Computed values

Compound & Symmetry & System & Functional & CBM effective mass [m₀] \\
\hline
CdMgZn2Se2S2 & P3m1 & 2 + 2 superlattice & DFT (LDA) & 0.12 \\
Al$_4$As$_4$GaInP$_2$ & #25 & 1 + 1 superlattice & DFT-PBE & 0.11 \\